Crystal; Symmetry; System; Method; Result
cubic Al3InP4; P-43m, #215; Fe interstitial defect, alloy with ordered site occupancies; HSE06 hybrid DFT; "distance from the Fe atom to its nearest neighbour, P (charge +2) 2.34 Å; distance from the Fe atom to its nearest neighbour, P (charge +1) 2.30 Å; distance from the Fe atom to its nearest neighbour, P (charge 0) 2.31 Å"
cubic Al3GaP4; P-43m, #215; Fe replacing Al, alloy with ordered site occupancies; r2SCAN meta-GGA; "distance from the Fe atom to its nearest neighbour, P (charge 0) 2.35 Å; displacement of the Fe atom from the lattice site (charge 0) 0.00 Å; distance from the Fe atom to its nearest neighbour, P (charge -1) 2.34 Å; displacement of the Fe atom from the lattice site (charge -1) 0.00 Å"